Simulation summary

r²SCAN gives B2 MgAg a phonon-limited resistivity at 300 K along the most conductive direction (r2SCAN) of 3.74 μΩ·cm, a maximum-to-minimum directional resistivity ratio from the r²SCAN functional of 1.00, a ρph(77 K) from Ziman's formula with r2SCAN of 0.72 μΩ·cm, a phonon-limited temperature coefficient of resistivity α (300 K) of 0.353 % per K, a τ_Drude (300 K, r2SCAN) of 17.6 fs and an unscreened plasma frequency ωp from the r²SCAN functional of 8.62 eV.
r²SCAN predicts that Ti4SnC3 (P63/mmc, #194) has a phonon-limited resistivity at 300 K along the most conductive direction (r2SCAN) of 18.19 μΩ·cm, a maximum-to-minimum directional resistivity ratio from the r²SCAN functional of 1.75, a ρph(77 K) from Ziman's formula with r2SCAN of 1.42 μΩ·cm, a r2SCAN phonon-limited TCR at 300 K of 0.468 % per K, a τ_Drude (300 K, r2SCAN) of 18.7 fs and an unscreened plasma frequency ωp from the r²SCAN functional of 3.51 eV.
r²SCAN gives HoAlB4 (Cmmm) a phonon-limited resistivity at 300 K along the most conductive direction (r2SCAN) of 6.20 μΩ·cm, a maximum-to-minimum directional resistivity ratio from the r²SCAN functional of 3.20, a ρph(77 K) from Ziman's formula with r2SCAN of 0.65 μΩ·cm, a phonon-limited temperature coefficient of resistivity α (300 K) of 0.536 % per K, a τ_Drude (300 K, r2SCAN) of 23.9 fs and an unscreened plasma frequency ωp from the r²SCAN functional of 4.34 eV.
r²SCAN predicts that Li2PdGa (F-43m, #216) has a phonon-limited resistivity at 300 K along the most conductive direction (r2SCAN) of 8.81 μΩ·cm, a maximum-to-minimum directional resistivity ratio from the r²SCAN functional of 1.00, a ρph(77 K) from Ziman's formula with r2SCAN of 1.46 μΩ·cm, a r2SCAN phonon-limited TCR at 300 K of 0.370 % per K, a τ_Drude (300 K, r2SCAN) of 9.6 fs and an unscreened plasma frequency ωp from the r²SCAN functional of 7.60 eV.
r²SCAN gives MgTi4GeN4 (P63/mmc, #194) a phonon-limited resistivity at 300 K along the most conductive direction (r2SCAN) of 181.92 μΩ·cm, a maximum-to-minimum directional resistivity ratio from the r²SCAN functional of 1.71, a ρph(77 K) from Ziman's formula with r2SCAN of 16.65 μΩ·cm, a phonon-limited temperature coefficient of resistivity α (300 K) of 0.445 % per K, a τ_Drude (300 K, r2SCAN) of 8.0 fs and an unscreened plasma frequency ωp from the r²SCAN functional of 1.70 eV.
r²SCAN gives Zr2BeBN (R3m, #160) a phonon-limited resistivity at 300 K along the most conductive direction (r2SCAN) of 11.96 μΩ·cm, a maximum-to-minimum directional resistivity ratio from the r²SCAN functional of 1.29, a resistivity due to phonon scattering at 77 K, calculated with Ziman's formula of 0.73 μΩ·cm, a r2SCAN phonon-limited TCR at 300 K of 0.488 % per K, a τ_Drude (300 K, r2SCAN) of 28.3 fs and an unscreened plasma frequency ωp from the r²SCAN functional of 3.51 eV.
r²SCAN gives PtBe4Al (R-3m) a phonon-limited resistivity at 300 K along the most conductive direction (r2SCAN) of 10.55 μΩ·cm.
r²SCAN predicts that SrCu2Al2Si (Cmmm, #65) has a phonon-limited resistivity at 300 K along the most conductive direction (r2SCAN) of 12.93 μΩ·cm, a maximum-to-minimum directional resistivity ratio from the r²SCAN functional of 1.43, a ρph(77 K) from Ziman's formula with r2SCAN of 2.03 μΩ·cm, a r2SCAN phonon-limited TCR at 300 K of 0.376 % per K, a τ_Drude (300 K, r2SCAN) of 12.8 fs and an unscreened plasma frequency ωp from the r²SCAN functional of 5.11 eV.
r²SCAN gives Ti5HgB8 (R-3m, #166) a phonon-limited resistivity at 300 K along the most conductive direction (r2SCAN) of 15.66 μΩ·cm, a maximum-to-minimum directional resistivity ratio from the r²SCAN functional of 3.87, a ρph(77 K) from Ziman's formula with r2SCAN of 2.37 μΩ·cm, a r2SCAN phonon-limited TCR at 300 K of 0.423 % per K, a τ_Drude (300 K, r2SCAN) of 25.7 fs and an unscreened plasma frequency ωp from the r²SCAN functional of 3.03 eV.
r²SCAN gives YNiZnSi2 (I-4m2, #119) a phonon-limited resistivity at 300 K along the most conductive direction (r2SCAN) of 11.47 μΩ·cm, a maximum-to-minimum directional resistivity ratio from the r²SCAN functional of 1.25, a ρph(77 K) from Ziman's formula with r2SCAN of 1.63 μΩ·cm, a r2SCAN phonon-limited TCR at 300 K of 0.383 % per K, a τ_Drude (300 K, r2SCAN) of 21.9 fs and an unscreened plasma frequency ωp from the r²SCAN functional of 4.26 eV.
r²SCAN predicts that Sc3ZrH4S2 (P3m1, #156) has a phonon-limited resistivity at 300 K along the most conductive direction (r2SCAN) of 20.45 μΩ·cm, a maximum-to-minimum directional resistivity ratio from the r²SCAN functional of 2.35, a ρph(77 K) from Ziman's formula with r2SCAN of 4.37 μΩ·cm, a r2SCAN phonon-limited TCR at 300 K of 0.390 % per K, a τ_Drude (300 K, r2SCAN) of 11.3 fs and an unscreened plasma frequency ωp from the r²SCAN functional of 3.61 eV.
r²SCAN predicts that Ti3BeB5 (Imma, #74) has a phonon-limited resistivity at 300 K along the most conductive direction (r2SCAN) of 13.15 μΩ·cm.
r²SCAN predicts that CaYAlGe2 (Pnma) has a phonon-limited resistivity at 300 K along the most conductive direction (r2SCAN) of 29.44 μΩ·cm, a maximum-to-minimum directional resistivity ratio from the r²SCAN functional of 1.17, a ρph(77 K) from Ziman's formula with r2SCAN of 4.39 μΩ·cm, a r2SCAN phonon-limited TCR at 300 K of 0.367 % per K, a τ_Drude (300 K, r2SCAN) of 21.5 fs and an unscreened plasma frequency ωp from the r²SCAN functional of 2.70 eV.
r²SCAN predicts that ThBeB3 (P4/mbm, #127) has a phonon-limited resistivity at 300 K along the most conductive direction (r2SCAN) of 15.23 μΩ·cm, a maximum-to-minimum directional resistivity ratio from the r²SCAN functional of 1.46, a resistivity due to phonon scattering at 77 K, calculated with Ziman's formula of 1.99 μΩ·cm, a r2SCAN phonon-limited TCR at 300 K of 0.482 % per K, a τ_Drude (300 K, r2SCAN) of 30.7 fs and an unscreened plasma frequency ωp from the r²SCAN functional of 2.87 eV.
r²SCAN gives PtGa (Pnma, #62) a phonon-limited resistivity at 300 K along the most conductive direction (r2SCAN) of 6.58 μΩ·cm, a maximum-to-minimum directional resistivity ratio from the r²SCAN functional of 3.53, a resistivity due to phonon scattering at 77 K, calculated with Ziman's formula of 1.81 μΩ·cm, a r2SCAN phonon-limited TCR at 300 K of 0.348 % per K, a τ_Drude (300 K, r2SCAN) of 12.5 fs and an unscreened plasma frequency ωp from the r²SCAN functional of 6.57 eV.
r²SCAN gives CaCu9Zn4 (I4/mcm) a phonon-limited resistivity at 300 K along the most conductive direction (r2SCAN) of 8.59 μΩ·cm, a maximum-to-minimum directional resistivity ratio from the r²SCAN functional of 1.55, a ρph(77 K) from Ziman's formula with r2SCAN of 1.97 μΩ·cm, a r2SCAN phonon-limited TCR at 300 K of 0.355 % per K, a τ_Drude (300 K, r2SCAN) of 15.1 fs and an unscreened plasma frequency ωp from the r²SCAN functional of 5.37 eV.
r²SCAN gives ReRu3Si4 (Im-3m) a phonon-limited resistivity at 300 K along the most conductive direction (r2SCAN) of 12.22 μΩ·cm, a maximum-to-minimum directional resistivity ratio from the r²SCAN functional of 1.00, a ρph(77 K) from Ziman's formula with r2SCAN of 2.02 μΩ·cm, a r2SCAN phonon-limited TCR at 300 K of 0.367 % per K, a τ_Drude (300 K, r2SCAN) of 10.9 fs and an unscreened plasma frequency ωp from the r²SCAN functional of 6.05 eV.
r²SCAN predicts that Zr5ReOs4 (P4/m, #83) has a phonon-limited resistivity at 300 K along the most conductive direction (r2SCAN) of 3.45 μΩ·cm.
r²SCAN predicts that ScZr2N3 (P-3m1, #164) has a phonon-limited resistivity at 300 K along the most conductive direction (r2SCAN) of 15.53 μΩ·cm, a maximum-to-minimum directional resistivity ratio from the r²SCAN functional of 1.37, a resistivity due to phonon scattering at 77 K, calculated with Ziman's formula of 1.28 μΩ·cm, a r2SCAN phonon-limited TCR at 300 K of 0.446 % per K, a τ_Drude (300 K, r2SCAN) of 6.6 fs and an unscreened plasma frequency ωp from the r²SCAN functional of 6.61 eV.
r²SCAN gives LiPd2Ga (P4/mmm) a phonon-limited resistivity at 300 K along the most conductive direction (r2SCAN) of 5.37 μΩ·cm.
r²SCAN predicts that Sc4Hf2TaWOs8 (P4/mmm, #123) has a phonon-limited resistivity at 300 K along the most conductive direction (r2SCAN) of 6.34 μΩ·cm, a maximum-to-minimum directional resistivity ratio from the r²SCAN functional of 1.02, a ρph(77 K) from Ziman's formula with r2SCAN of 0.98 μΩ·cm, a r2SCAN phonon-limited TCR at 300 K of 0.364 % per K, a Drude transport lifetime τtr at T = 300 K of 53.8 fs and an unscreened plasma frequency ωp from the r²SCAN functional of 3.76 eV.
r²SCAN predicts that Ca2Pd6C (Fm-3m, #225) has a phonon-limited resistivity at 300 K along the most conductive direction (r2SCAN) of 31.17 μΩ·cm, a maximum-to-minimum directional resistivity ratio from the r²SCAN functional of 1.00, a ρph(77 K) from Ziman's formula with r2SCAN of 5.17 μΩ·cm, a r2SCAN phonon-limited TCR at 300 K of 0.384 % per K, a τ_Drude (300 K, r2SCAN) of 56.7 fs and an unscreened plasma frequency ωp from the r²SCAN functional of 1.66 eV.
r²SCAN gives V3NiB5 (Cmcm) a phonon-limited resistivity at 300 K along the most conductive direction (r2SCAN) of 19.54 μΩ·cm.
r²SCAN predicts that Sn4Sb3 (R-3m, #166) has a phonon-limited resistivity at 300 K along the most conductive direction (r2SCAN) of 14.28 μΩ·cm, a maximum-to-minimum directional resistivity ratio from the r²SCAN functional of 2.32, a ρph(77 K) from Ziman's formula with r2SCAN of 3.70 μΩ·cm, a r2SCAN phonon-limited TCR at 300 K of 0.344 % per K, a τ_Drude (300 K, r2SCAN) of 8.7 fs and an unscreened plasma frequency ωp from the r²SCAN functional of 5.64 eV.